Simulation summary

An O atom (of a hydroxyl; neighbours Zn at 2.03 Å (which has 3 O), In at 2.23 Å (6 O); H at 0.985 Å; 0.98 Å from the defect) at interstitial H (charge +1; as a hydroxyl; nearest metals Zn at 2.4 Å, In at 2.6 Å, Zn at 2.8 Å, Ga at 3.2 Å and Ga at 3.4 Å) in a-InGaZnO (In:Ga:Zn = 3:2:1) was studied in r²SCAN (remark: not checked against measurements; a learned potential made the glass; without the cell's charged background, about 0.2 eV higher per unit of positive charge; with the core hole its sign may differ), where its O 1s binding energy shift without final-state effects, relative to the O average in the defect-free film equals 0.36 eV and its initial-state oxygen 1s core-electron binding energy minus that of the same atom without the defect equals 0.53 eV.

Within r²SCAN, an O atom (bonded to 4 In; 2.78 Å from the defect) at an O vacancy (charge +2; the missing O was bonded to 2 In and 2 Zn; nearest metals Zn at 2.1 Å, In at 2.4 Å, Zn at 2.5 Å, In at 2.7 Å and In at 3.2 Å) in amorphous indium-zinc oxide (2:1 In:Zn) (remark: not checked against measurements; a learned potential made the glass; without the cell's charged background, about 0.2 eV higher per unit of positive charge; with the core hole its sign may differ) is found to have an O 1s binding energy shift without final-state effects, relative to the O average in the defect-free film of 0.39 eV and an initial-state oxygen 1s core-electron binding energy minus that of the same atom without the defect of 0.15 eV.